Calculated properties

crystal & space group & system & theory & remark & net spin moment of the cell [μB] & largest spin moment on one atom [μB] \\
\hline
SiGe & P3m1, no. 156 & V$_{\mathrm{Ge}}$ (q = 0) defect, 36-atom cell & r2SCAN & doubtful: the moment doesn't fit the electron count, so bands are partly filled on this k-mesh & 0.500 & 0.123 \\